* monolayer α-In2Se3 (tetrahedral side down) sliding over monolayer α-In2Se3 (tetrahedral side up) from the AcBbA BcCaB to the AcBbA CaAbC configuration, stacking notation starts at the bottom, capitals mark anions: HSE06-D3(BJ) on r²SCAN+rVV10 geometries (remark: not checked against measurements; a layer's own planes slip at some shifts, so it may keep its form only by symmetry) change in the electrostatic potential step (vacuum above minus below) -2.6 mV, switchable 2D polarization (half the magnitude of the change in the vertical dipole per area) 0.012 pC/m
* bilayer of α-In2Se3-type Ga2Se3 (fourfold side down) sliding from AbBcA BaAcB to AbBcA CbBaC stacking, stacking notation starts at the bottom, capitals mark anions: rev-vdW-DF2 (remark: not checked against measurements; rough, as the gap is nearly or fully closed) change in the electrostatic potential step (vacuum above minus below) -31.0 mV, switchable 2D polarization (half the magnitude of the change in the vertical dipole per area) 0.137 pC/m
* a bilayer of WSSe (Se-W-S from the bottom) on MoSSe (Se-Mo-S from the bottom) sliding from AbA BcB to AbA CaC stacking, sites lettered from the bottom, anions in capitals, strained to a common lattice: HSE06-D3(BJ) on r²SCAN+rVV10 geometries (remark: not checked against measurements) change in the electrostatic potential step (vacuum above minus below) 99.5 mV, switchable 2D polarization (half the magnitude of the change in the vertical dipole per area) 0.440 pC/m
* parallel bilayer of HfS2 on H-MoTe2 sliding from AbA BcA to AbA CaB stacking, stacking sequence read from the bottom up, capital letters denote anions, lattice-matched by strain: rev-vdW-DF2 (remark: not checked against measurements; rough, as the gap is nearly or fully closed) change in the electrostatic potential step (vacuum above minus below) 9.0 mV, switchable 2D polarization (half the magnitude of the change in the vertical dipole per area) 0.040 pC/m
* parallel bilayer of CdI2-type ZnCl2 on H-MoTe2 sliding from AbA BcA to AbA CaB stacking, stacking sequence read from the bottom up, capital letters denote anions, lattice-matched by strain: HSE06-D3(BJ) on r²SCAN+rVV10 geometries (remark: not checked against measurements) change in the electrostatic potential step (vacuum above minus below) 15.6 mV, switchable 2D polarization (half the magnitude of the change in the vertical dipole per area) 0.069 pC/m